DFT results

Q: What does r2SCAN+rVV10 give for initially bare Au(100), after adsorbing 5.9 S per nm² (1.34 nm² cell) (remark: a rebuilt layer, which a real surface needn't reach; from a provisional projection)?
A: The average S–Au ICOHP of added S bonded to 3 Au is -2.76 eV and the mean sulfur–gold bond order (ICOBI) for added sulfur bound to 3 Au is 0.46.